Formula & System & Functional & Remark & Energy relative to the bulk rutile (P42/mnm) phase and free H2O at 0 K [meV per cation] & Energy of the crystal that it was cut from relative to the bulk rutile (P42/mnm) phase [meV per cation] \\
\hline
free-standing (101)-oriented anatase TiO$_2$ film (I41/amd, 4 cation layers thick) & 2 by 1 cell, each surface having taken up 2 H$_2$O for every 39 Å² & r2SCAN on r2SCAN+rVV10 geometries & not checked against measurements; these methods wrongly put other TiO2 phases below rutile & -57.6 & -42.5 \\